We ran TASK on a regular Si-Si bond with added 2 H near the interface of Si4O5N2 on Si(001) (distance from interface 1 into the Si: 1.0 Å) (remark: one site in one model; shallow levels aren't counted) and found that its q for all EF within the Si band gap is 0.00 e.

When an O vacancy near the interface of HfO2/SiO2 on Si(001) (2.6 Å into the amorphous SiO2 from interface 4, the lower (001) face of Si against SiO2, at a site bonded to 2 Si) is calculated with HSE (remark: one site in one model; shallow levels aren't counted; includes a wider rearrangement of the stack), the q for all EF within the Si band gap is 0.00 e.

When a Si dangling bond (backed by two N and one O) with added H near the interface of Si2N2O on Si(001) (3.5 Å into the a-Si2N2O from interface 1) is calculated with r²SCAN (remark: one site in one model; shallow levels aren't counted; a lower structure may be missing), the q for all EF within the Si band gap is 0.00 e.

When a regular Si-Si bond near the interface of SiO2 on Si(001) (1.6 Å into the Si from interface 2, at a site bonded to 1 O + 3 Si) is calculated with r²SCAN (remark: one site in one model; shallow levels aren't counted), the q for all EF within the Si band gap is 0.00 e.